First-principles data

With DFT-r2SCAN, we obtain for Cd2Hg2ZnS5 (I-4m2) (-0.5% biaxial strain in the (001) plane) a lowest optical phonon at the zone centre (negative if imaginary) of 23.75 cm⁻¹.

With DFT-PBEsol, we obtain for PdPt2Ir (P4/mmm, #123) (on the lattice of CoPt2Pd) a lowest optical phonon at the zone centre (negative if imaginary) of 99.76 cm⁻¹.

With DFT-PBEsol, we obtain for zinc metavanadate (ZnV2O6) (Amm2, #38) (at 8 GPa) a lowest optical phonon at the zone centre (negative if imaginary) of -92.19 cm⁻¹, a mean electronic relative permittivity of 4.360 and a long-wavelength refractive index (mean over directions) of 2.088.

Calculations on AuLiH2 (R-3m, #166) with DFT-PBEsol yield a lowest optical phonon at the zone centre (negative if imaginary) of 239.6 cm⁻¹.

With DFT-PBEsol, we obtain for PbHfGe2O8 (Cmm2, #35) a lowest optical phonon at the zone centre (negative if imaginary) of 85.61 cm⁻¹.

With PET-OMAD-S (machine-learned potential), we obtain for CsRbV2N4 (F-43m) (+2% uniaxial strain along [110]) a lowest optical phonon at the zone centre (negative if imaginary) of 47.51 cm⁻¹.

Calculations on PdPtZrY (F-43m, #216) with MACE-MPA-0 (machine-learned potential) yield a lowest optical phonon at the zone centre (negative if imaginary) of 20.64 cm⁻¹.

With DFT-HSE06, we obtain for In2Mg6La (P4/mmm, #123) (on the lattice of SrMg6In2) a lowest optical phonon at the zone centre (negative if imaginary) of 56.67 cm⁻¹.